Computed values

Q: What does PBEsol give for a rutile TiO2 supercell (8 formula units) with 1 Hf substituting for Ti (stress-free, space group C2/m, the ideal rutile cell's axes a ≤ b) (remark: the same calculation in r2SCAN+rVV10 missed its lab check; undoped rutile TiO2 comes out much too soft)?
A: The frequency of the a-polarised soft phonon is 43 cm-1, the soft TO mode frequency for E ∥ b is 43 cm-1, the soft-mode frequency along the c axis is 68 cm-1, the relative weight of the soft mode in the phonon part of the permittivity (E ∥ a) is 0.20, the b-axis soft-mode contribution normalized to the b-axis ionic dielectric constant is 0.20 and the fractional soft-mode contribution to ε_ion along c is 0.63.

Task: estimate the HSE06 ΔSCF on r2SCAN+rVV10 geometries result for an Al atom (bonded to 3 C, and to O of the surface) of intact adsorbed AlMe3 on amorphous Al2O3 with 7.2 OH per nm² (coverage 0.90 per nm²) (remark: its lab check passed, but had no case like this; one small patch, and a learned potential made the glass; the surface is metastable, as it has a lower form; at best metastable, as a reacted form is lower; a bond of the surface opens).
Answer: Al 2p3/2 binding energy shift relative to the substrate peak -2.24 eV